Computed values

BaPb2SnTe4 (P2/m); HSE; calculated band gap 1.10 eV
stannite-type ZnCu2GeTe4, -1.5% [110] uniaxial strain; MACE-MPA-0 (machine-learned potential); E_strained − E_unstrained 0.970 meV atom⁻¹; uniaxial stress σ (positive in tension) -0.729 GPa
Ga5NAs4 (I-4m2, no. 119); HSE; ΔHf -0.29 eV per atom
ordered Zn0.5Cd0.5S0.5Se0.5 (Cm, no. 8), under biaxial strain of +0.5% in the (001) plane; GGA-PBEsol (remark: without LO-TO splitting); highest Γ-point phonon frequency 298 cm⁻¹
Mg3BeTeS3 (Cm, no. 8); HSE; calculated band gap 2.41 eV
PtSrAs (P-6m2, no. 187); HSEsol; density of states within about 0.2 eV of the Fermi energy 0.392 states/eV per atom; mean Fermi velocity ⟨vF⟩ 7.460 10⁵ m/s
ordered Hg0.8Zn0.2Se (R3m, no. 160); GGA-PBEsol; G_Hill 15.55 GPa; VRH-averaged elastic modulus E 42.49 GPa; elastic modulus C11 76.30 GPa; elastic modulus C12 40.91 GPa; elastic modulus C13 38.56 GPa; elastic modulus C33 89.12 GPa
PdKCsH2 (I4mm, no. 107); GGA-PBEsol; bulk modulus B0 13 GPa
SnCsTeS2 (P1, no. 1); GGA-PBEsol (remark: doubtful); static relative permittivity 10.8
delta′-Ti2N, under biaxial strain of +2% in the (001) plane; PBEsol+DMFT; largest lasting magnetic moment of any d shell in the paramagnetic regime 0.110 μ_B; largest instantaneous d-shell magnetic moment 1.559 μ_B; mass enhancement factor 1.206
La4S2TeSeH4 (C2/m, no. 12), under biaxial strain of +2.4% in the (001) plane; r²SCAN; d_max from La to its first coordination shell 2.435 Å; out-of-plane strain normal to (001) -1.178 %
AuMoZrHf (F-43m, no. 216); LDA; density of states within about 0.2 eV of the Fermi energy 0.750 states/eV per atom; mean Fermi velocity ⟨vF⟩ 4.386 10⁵ m/s
ordered Sc0.5In0.5N (R-3m, no. 166), under 4 GPa; GGA-PBEsol; average volume per atom 11.6 Å³/atom
TiF2 (R3m, no. 160); HSE06+D3; lowest zone-center optical phonon frequency (negative if imaginary) 316.8 cm⁻¹
CuSiBiS (R3m, no. 160); GGA-PBEsol; G_Hill 26.32 GPa; VRH-averaged elastic modulus E 68.81 GPa; elastic modulus C11 111.7 GPa; elastic modulus C12 44.68 GPa; elastic modulus C13 27.73 GPa; elastic modulus C33 112.0 GPa
SrMgO2 (P4/nmm); r²SCAN; static relative permittivity 18.7
RuAl2 (Fddd), +1.5% uniaxial strain along [010], other dimensions held; LDA (remark: doubtful: the gap is so narrow that the bands may be crossed or inverted); calculated smallest direct gap 1.232 eV
BaCaZn2Pb2 (P-3m1); HSE; average volume per atom 28.9 Å³/atom
Mg4RbSb3 (P4/mmm, no. 123); r2SCAN+D4; harmonic average of the effective mass of holes over crystal directions 0.558 m0
Al4AuPdY2 (Amm2, no. 38); GGA-PBEsol; Debye temperature derived from elastic moduli 385.7 K
GaWTaTi (F-43m, no. 216), in the TiTaWAl lattice; LDA (remark: doubtful: the average over energy may be far from the value at the Fermi level itself, and can even change the other way); density of states within about 0.2 eV of the Fermi energy 0.391 states/eV per atom
InB3P2Sb2 (C2, no. 5); GGA-PBEsol; average volume per atom 17.4 Å³/atom
NbTaSi3As (Cm, no. 8); HSE; calculated band gap 0.00 eV
Mo3S3Se2Te (Cm), -0.75% biaxial strain in the (001) plane; LDA; calculated smallest direct gap 1.267 eV
SnTlSe3 (P-31m, no. 162); rMS-RPBEl; density of states within about 0.2 eV of the Fermi energy 0.090 states/eV per atom
Ca2N2S (C2/c, no. 15); r²SCAN; cell parameter a 13.71 Å; unit cell dimension b 3.924 Å; lattice parameter c 6.732 Å; mass per unit volume 2.676 g/cm³; average nearest-neighbor distance ⟨dNN⟩ 1.992 Å; lattice angle β of the conventional cell 106.0 °
ordered MnIn0.5Ga0.5 (P4/mmm, no. 123), in the Ti2InGa lattice; r²SCAN (remark: without LO-TO splitting); highest Γ-point phonon frequency 188 cm⁻¹
SnCuLa3Se7 (P63, no. 173), -4.5% [11-20] uniaxial strain; r²SCAN; average volume per atom 26.6 Å³/atom
Tl3TeBr (C2/m, no. 12), under biaxial strain of +1.5% in the (100) plane; r²SCAN; average volume per atom 37.3 Å³/atom
ScZr2Mg (I-4m2); PET-OMAD-S (machine-learned potential); average volume per atom 21.9 Å³/atom
Al2S3 (C2/m, no. 12), under biaxial strain of -1% in the (001) plane; r2SCAN+D3(BJ); cell parameter a 13.20 Å; unit cell dimension b 3.642 Å; lattice parameter c 9.231 Å; mass per unit volume 2.270 g/cm³; average nearest-neighbor distance ⟨dNN⟩ 2.209 Å; minimum first-shell distance around S 2.165 Å; vs measured: unstrained Al2S3 (hexagonal, P63mc): density 2.37 g/cm³
MgAl2O4 (Cmcm), +1% uniaxial strain along [001], other dimensions held; G0W0+BSE; n_BSE(589 nm) 1.770; vs measured: unstrained MgAl2O4 (spinel, Fd-3m): refractive index 1.718 (isotropic)